Calculated properties

## RuMo2Nb3 (#123)
PET-OMAD-S (machine-learned potential) results
volume per atom: 16.0 Å³/atom

## KBC (#194)
HSE06+BSE results
median optical transition energy: 3.084 eV

## RuLaAs2 (#166)
GGA-PBEsol results
bulk modulus B0: 120 GPa

## Au5Mn (#189)
r²SCAN results
remark: without LO-TO splitting
ω_max(Γ): 160 cm^-1

## SrMg4InPd2 (Immm)
r²SCAN results
remark: doubtful: the cell and its end members may not have kept one structure
mixing enthalpy with respect to Immm SrMg5Pd2 and Immm SrIn5Pd2: -13.44 meV/atom

## NbTiSi (#129)
HSE results
volume per atom: 16.3 Å³/atom

## Nb2Se (#129)
r²SCAN+rVV10 results
average DOS within approximately ±0.2 eV of the Fermi level: 0.563 states/eV per atom

## Rh5Mg (#189)
r²SCAN+D3(BJ) results
heat of formation: -0.11 eV/atom

## LaY2In3 (P4/mmm)
LDA results
calculated band gap: 0.00 eV

## Mo2O3 (#167), +1.5% uniaxial strain parallel to [11-20]
HSE results
calculated band gap: 0.00 eV

## Pb4GeSn3 (P-43m)
r²SCAN+rVV10 results
average DOS within approximately ±0.2 eV of the Fermi level: 0.142 states/eV per atom

## NbTiHfN3 (#107)
r²SCAN results
average DOS within approximately ±0.2 eV of the Fermi level: 0.315 states/eV per atom

## Ag3Mg2Sr (#191)
HSE12s results
volume per atom: 23.6 Å³/atom

## Hg4Cd2SeS5 (#8)
GGA-PBEsol results
volume per atom: 25.7 Å³/atom

## AuCuAl2Se4 (I-4)
HSE results
calculated band gap: 1.77 eV

## SnGe4 (#160), P = 3 GPa
HSE results
average DOS within approximately ±0.2 eV of the Fermi level: 0.019 states/eV per atom